Simulation summary

compound; symmetry; system; functional; remark; result
In-Ga-Zn oxide (amorphous, 1:1:2 metal atomic ratio); -; "O atom (bonded to 1 In, 1 Ga and 1 Zn; 2.81 Å from the defect) at an O vacancy (charge 0; the missing O was bonded to 1 In, 1 Ga and 2 Zn; nearest metals Zn at 1.8 Å, Ga at 2.1 Å, In at 2.5 Å, Zn at 2.6 Å and Zn at 2.9 Å)"; LAK on r²SCAN geometries; "such values missed their lab check; a learned potential made the glass"; ¹⁷O quadrupolar coupling constant C_Q 3.85 MHz
a-HfO2 (6.7 OH/nm²); -; "reaction [C6H6N]* + HfCp(NMe2)3 → NMe2* + [C6H6N]Hf(C5H5)(NMe2)2 (HfCp(NMe2)3 = (cyclopentadienyl)tris(dimethylamido)hafnium) at a full inhibitor layer of aniline (bound by aniline + OH* → C6H6N* + H2O; 4.2 per nm²), 1.19 nm² supercell, gas pressure 10 Pa"; transition-state theory on ωB97M-V//r²SCAN+rVV10; "not checked against measurements; from a constrained structure, not a true saddle; one patch of a glass that a learned potential made; the final products' energy is unknown; with estimated vibrations"; "log₁₀ of the net reaction rate per surface site (s⁻¹) at 150 °C, side reactions ignored -39.3; log₁₀ of the net reaction rate per surface site (s⁻¹) at 250 °C, side reactions ignored -33.2; log₁₀ of the net reaction rate per surface site (s⁻¹) at 350 °C, side reactions ignored -29.0"
Cl-covered Ag(111) (3.5 Cl atoms per nm² on the terrace); -; etch step *AgCl + *Cl → AgCl2(g) (the Ag is an adatom, and takes Cl from the terrace), 1.15 nm^2 surface supercell; RPBE//r²SCAN+rVV10; "not checked against measurements; the product is barely a minimum"; barrier for the reverse step, starting from the adsorbed products 0.01 eV
hydroxylated α-quartz SiO2(0001) (9.7 geminal silanols/nm²); -; "etch step (*O)SiF3 + COF2(g) → *OCOF + SiF4(g) (COF2 breaking the last Si-O back bond; once the site has reacted with 1 HF), supercell cross-section 1.44 nm²"; r²SCAN+rVV10; charges from the smooth valence density; "AIM atomic charge of the reacting O at the TS geometry -1.41 e; AIM atomic charge of the reacting Si at the TS geometry 3.29 e; AIM atomic charge of the reacting C at the TS geometry 2.31 e; AIM atomic charge of the reacting F at the TS geometry -0.66 e"
decomposition of HCHO* into HCO* and H* over the Mo/Si-terminated (110) facet of MoSi2 in its tetragonal phase; -; -; harmonic transition-state theory on RPBE//rev-vdW-DF2; -; "log10 of the forward rate coefficient in s⁻¹ at 200 °C 8.2; log10 of the forward rate coefficient in s⁻¹ at 300 °C 9.1; log10 of the forward rate coefficient in s⁻¹ at 400 °C 9.8; log₁₀(k_−1/s⁻¹), reverse step, per site with θ = 1 for each reacting adsorbate, T = 300 °C 8.3; log10 of the reactive uptake coefficient per gas-surface collision at T = 300 °C -0.2"
gas-phase dissociative electron attachment e⁻ + COF2 → FCO⁻ (much stretched) + F; -; -; r²SCAN-D4//ωB97X-D3(BJ); not checked against measurements; thermochemical reaction threshold ΔE(0 K) 3.05 eV
amorphous In-Ga-Zn oxide (In:Ga:Zn = 3:1:2); -; "O atom (bonded to 4 In; 2.75 Å from the defect) at an O vacancy holding one H (charge -1; as H on metal; the missing O was bonded to 3 In and 1 Zn; nearest metals In at 1.7 Å, In at 2.1 Å, In at 2.5 Å, In at 2.7 Å and Zn at 3.7 Å)"; r2SCAN meta-GGA; "such values missed their lab check; a learned potential made the glass; it may ionize in a larger cell; metals trap two of the electrons, and in HSE06 such forms are almost never as stable as charge +1"; "¹⁷O quadrupolar coupling constant C_Q 2.72 MHz; quadrupole asymmetry parameter η 0.62"
aqueous-phase ligand substitution [Cu(H2O)6]²⁺ + C3H6NO3⁻ → [Cu(C3H6NO3)(H2O)4]⁺ + 2 H2O; -; ligand, in any protonation state: L-serinate; ωB97M-V/C-PCM//B3LYP-D4 with no outer waters; the same calculation in ωB97M-V/SMD missed its lab check; log10 of the association constant at 25 °C 22.5
amorphous SiO2 with one added Rh atom; -; energetically preferred site of each cell, arithmetic mean over cells; HSE06 on r²SCAN geometries; "not checked against measurements; a learned potential made the glass"; "trap level E_t − E_v (2+/+) 1.53 eV; trap level E_t − E_v (+/0) 4.35 eV; trap level E_t − E_v (0/-) 5.49 eV"
the Σ5 (110)/(7-10)[001] asymmetric tilt grain boundary in fcc Al; -; -; DFT (PBEsol); the same calculation in r2SCAN missed its lab check; GB energy 0.599 J/m2
zinc-blende SiGe; F-43m; Cu on Si's site, an ordered alloy, charge 0, spin 1/2, about Cs symmetry, nucleus: Cu with 4 Ge at 2.33 to 2.39 Å, part of the defect, 2.39 Å from the atom with the most spin; r²SCAN on HSE06 geometries; "not the lowest state that a search found; not HSE06's ground state; probably depends on the cell's size; a mean over unlike nuclei or directions; sensitive to the k-mesh"; Voronoi atomic spin population ρ 0.159 electrons
amorphous In-Ga-O with In:Ga = 3:1; -; "O atom (bonded to 1 In and 2 Ga; 3.42 Å from the defect) at interstitial H (charge +1; as a hydroxyl; nearest metals In at 2.7 Å, In at 2.8 Å, In at 2.8 Å, Ga at 3.0 Å and In at 3.2 Å)"; HSE06 on r²SCAN geometries; "such values missed their lab check; a learned potential made the glass; includes a lasting rearrangement of the glass"; ¹⁷O quadrupolar coupling constant C_Q 4.89 MHz
single Ru adatom on Rh(1 ML, pseudomorphic)/Ir(111); -; -; DFT (PBEsol); "not checked against measurements; the added element's arrangement is assumed"; hopping barrier along the easiest diffusion direction 0.249 eV
bare RuAl(110) following bromine adsorption, 12.0 × 10¹⁴ cm⁻² Br added; -; removal of one surface atom as RuBr4(g), 1.00 nm^2 surface supercell; rev-vdW-DF2//r²SCAN+rVV10; "not checked against measurements; a rebuilt layer, which a real surface needn't reach; an upper bound; r2SCAN+rVV10's magnetism here may be an artefact"; removal energy at the easiest site found, with any ligands taken from the surface 5.14 eV
ruthenium (0001) bearing a complete H adlayer in the fcc positions; -; "C atom (in C10H31N5Ta, which has no bond to the surface; bonded to 3 H and N; one of 10 alike) of reacted Ta(NMe2)5 (turned into C10H31N5Ta (with H from the slab, with no bond to the surface)), adsorbed at an areal density of 0.99/nm²"; RPBE ΔSCF on r²SCAN+rVV10 geometries; "its lab check passed, but had no case like this; other products may be lower; the hole is probably overscreened in this small cell; a charge-transfer final state, so the main line may lie higher"; C 1s binding energy (referenced to the Fermi level, calibrated to one measured line) 286.58 eV
H_i in a-Ga-Zn-O (Ga:Zn = 2:1); -; E_F at the CBM, referenced to ½H2; r2SCAN meta-GGA; "a learned potential made the glass; the activation energy is too high, to judge by measurements"; standard deviation among samples of the sum E_f(most stable site) + long-range E_m, charge +1 0.15 eV
gaseous RuCp(dmpd); -; name: (cyclopentadienyl)(2,4-dimethylpentadienyl)ruthenium; binary-encounter-Bethe (BEB) theory on Hartree-Fock orbitals with an ωB97M-V threshold; "not checked against measurements; Hartree-Fock's electronic state may differ from DFT's"; "total ionisation cross section σ_ion for 8 eV electrons 0.277 Å²; total ionisation cross section σ_ion for 10 eV electrons 1.15 Å²; total ionisation cross section σ_ion for 12 eV electrons 2.94 Å²; total ionisation cross section σ_ion for 15 eV electrons 6.04 Å²; total ionisation cross section σ_ion for 20 eV electrons 12.9 Å²; total ionisation cross section σ_ion for 30 eV electrons 23.1 Å²"
In-Ga-Zn oxide (amorphous, 10:1:1 metal atomic ratio); -; O atom (of those within 4 Å) whose 1s level changes most at an O vacancy holding one H (charge +1); r2SCAN meta-GGA; "such values missed their lab check; a learned potential made the glass"; "¹⁷O C_Q magnitude (mean of 12 sites) 2.73 MHz; smallest absolute ¹⁷O NQCC (C_Q) of 12 oxygen sites 1.37 MHz; largest absolute ¹⁷O NQCC (C_Q) of 12 oxygen sites 5.46 MHz; ¹⁷O NQCC (C_Q) magnitude scatter (1σ, N = 12 sites) 1.38 MHz; size of the quadrupole coupling C_Q of ¹⁷O (mean over the 3 sites where it's bonded to 3 In) 4.09 MHz; size of the quadrupole coupling C_Q of ¹⁷O (mean over the 3 sites where it's bonded to 4 In) 2.28 MHz"
polar orthorhombic (Pca21) ZrO2 with Al on 6.25% of the cation sites and compensating vacancies on 1.56% of the O sites; -; (001) film at -2% biaxial strain, one quasi-random Zr30Al2O63 cell, single domain, axis 1 the long one and 3 along the polarization as counted from fluorite; DFT-LDA; not checked against measurements; "C11 418 GPa; C22 410 GPa; C33 433 GPa; C23 158 GPa; C13 142 GPa; C12 196 GPa"
polar orthorhombic (Pca2_1) ZrO2, Y on 6.25% of cation sites, compensating O vacancies on 1.56% of O sites, uncompensated O vacancies on 1.56% of O sites; -; zero stress, single Zr30Y2O62 SQS, homogeneous polarization switching via the tetragonal phase; r2SCAN meta-GGA; "the same calculation in r2SCAN+rVV10 missed its lab check; real films switch at far lower fields"; "forward intrinsic coercive field (maximum-slope estimate from the switching path) 7.3 MV/cm; theoretical intrinsic coercivity from the steepest slope of the polarization-reversal path, backward 5.4 MV/cm"
exchange reaction ZrCl4(g) + SiH2Cl2(g) → ZrHCl3(g) + SiHCl3(g); -; -; PBE0-D3(BJ)//ωB97X-D3(BJ); not checked against measurements; enthalpy of reaction at 298 K 106.7 kJ/mol
4H-silicon carbide; -; nearest-neighbor B_{C}–B_{C} pair, 4H polytype, charge -1, spin 1/2, on the quasi-cubic site of C and the quasi-cubic site of C, about Cs symmetry, nucleus: Si with 3 C at 1.88 to 1.91 Å and 1 B at 1.96 Å, 1.96 Å from the atom with the most spin, mean of 2 alike; DD-PBE0 on HSE06 geometries; the isotropic part lacks core polarization; "Fermi-contact hyperfine coupling a for silicon-29 -53.6 MHz; silicon-29 dipolar hyperfine coupling constant (A∥ − A_iso)/2 -11.7 MHz"
CF on an unpassivated Ge(100) wafer surface, p(2×2) with buckled dimers; -; intact molecule, surface coverage 0.78 nm^-2; r²SCAN+rVV10; at best metastable, as a reacted form is lower in r2SCAN+rVV10; "surface preparation energy (distortion to the adsorption geometry) 1.36 eV; adsorbate distortion energy 0.12 eV; adsorbate-slab interaction energy, excluding deformation energies -4.13 eV; nonlocal correlation contribution to the adsorption energy (dispersion) -0.15 eV; zero-point vibrational energy difference upon adsorption 0.08 eV; highest normal-mode wavenumber of the adsorbate in the harmonic approximation 1024 cm^-1"
free-standing single layer of 1T-SnS2 with one adsorbed antimony atom; -; -; HSE06 hybrid DFT; such values missed their lab check; "trap level E_t − E_v (2+/+) 0.65 eV; trap depth E_c − E_t (2+/+) 1.88 eV; defect level ε(+2/+1) with respect to the vacuum level -6.79 eV; trap level E_t − E_v (0/-) 2.55 eV; trap depth E_c − E_t (0/-) -0.02 eV; defect level ε(0/-1) with respect to the vacuum level -4.89 eV"
free-standing rutile (P42/mnm) GeO2(110) slab with 4 cation layers; -; 2×1 slab, coverage of 5 H2O per 36 Å² on each face; r²SCAN on r²SCAN+rVV10 geometries; "not checked against measurements; some molecules are loosely bound and turn easily; sensitive to the arrangement of H"; unsigned vacuum potential jump ΔV_vac between opposite faces 0.00 eV
a-In-Ga-Zn-O (In:Ga:Zn = 4:1:1) containing an O_i defect; -; peroxide configuration when the defect charge is 0, one O coordinated to In at 2.15 and 2.37 Å, the other to In at 2.15, 2.28 and 2.38 Å; HSE06 hybrid DFT; "a learned potential made the glass; not checked against measurements, and a related check on crystals missed; the RPA puts such levels lower in energy; one site in one model"; trap depth E_c − E_t (0/2-) 0.42 eV
hafnium orthosilicate; I41/amd; point defect Vac_{O}, charge -1, spin 1/2, about Cs symmetry, nucleus: O with 1 Si at 1.69 Å and 2 Hf at 2.09 to 2.23 Å, 3.94 Å from the atom with the most spin, mean of 2 alike; HSE06 hybrid DFT; "this charge is never the stable one; the sign means little, as η is near 1"; "oxygen-17 quadrupole coupling constant (QCC) 2.85 MHz; η 0.99"
CH3N(CH3)CHCHN(CH3)CH3* → CH3N(CH2)CHCHN(CH3)CH3* + H* step on the Ni-terminated δ-Ni2Si(100) slab (axes b < a < c); -; -; harmonic transition-state theory on RPBE//rev-vdW-DF2; -; "log10 of the forward rate coefficient in s⁻¹ at 200 °C 6.6; log10 of the forward rate coefficient in s⁻¹ at 300 °C 7.8; log10 of the forward rate coefficient in s⁻¹ at 400 °C 8.7; log₁₀(k_−1/s⁻¹), reverse step, per site with θ = 1 for each reacting adsorbate, T = 300 °C 7.4; log10 of the reactive uptake coefficient per gas-surface collision at T = 300 °C -5.5"
amorphous InGaZnO4 of low density (5.53 g/cm³); -; "O atom (bonded to 1 In, 1 Ga and 1 Zn; 3.03 Å from the defect) at interstitial H (charge -1; as a hydroxyl; nearest metals Ga at 2.4 Å, In at 2.6 Å, In at 2.8 Å, Ga at 2.8 Å and In at 2.8 Å)"; r2SCAN meta-GGA; "not checked against measurements; a learned potential made the glass; the structure isn't a minimum in HSE06; metals trap two of the electrons, and in HSE06 such forms are almost never as stable as charge +1; includes a lasting rearrangement of the glass; without the cell's charged background, about 0.2 eV higher per unit of positive charge; with the core hole its sign may differ"; "initial-state O 1s core-level binding energy shift relative to the O average in the defect-free film -0.55 eV; defect-induced initial-state shift in the O 1s binding energy of the same atom -0.27 eV"
Si(111) with a full monolayer of atomic H in atop positions; -; ordered monolayer of the alkene C14H25F3 (Si-H* + R-CH=CH2 → Si-CH2CH2R*, R = 12,12,12-trifluorododecyl), molecules packed at 3.91 per nm², 2 to a cell; optB88-vdW on rev-vdW-DF2 geometries; "this kind of calculation missed its lab check; such changes were mostly too negative"; ΔΦ (vacuum level shift, no band bending) 0.37 eV
B segregated at the Σ9 (221)[1-10] symmetric tilt grain boundary in fcc Cu; -; 0.77 nm² per solute atom; RPBE; the same calculation in r2SCAN missed its lab check; solute trapping energy at the most stable trap site relative to an interstitial site in bulk Cu, negative if trapped -1.06 eV
niobium mononitride; P-6m2; point defect Cu_{N}; RPBE on r²SCAN geometries; not checked against measurements; solution energy of Cu relative to bulk Cu and N2 7.41 eV